Simulation summary

Task: estimate the a learned potential, on a structure that it relaxed and DFT didn't result for γ-molybdenum monocarbide (#187) (partner: Fe(110)).
Answer: ML force field W_adh for the interface with Fe(110) (MLFF-optimised structure, not re-optimised by DFT) 4.93 J/m²